DFT results

rubidium chloride (RbCl$_{3}$) (Pnma) by r2SCAN+rVV10 -> shear modulus μ 5.8 GPa, E-modulus 15.5 GPa, Poisson's coefficient ν 0.33, density ρ 2.75 g cm⁻³, bulk modulus 15.4 GPa, universal anisotropy factor A$_{U}$ 1.3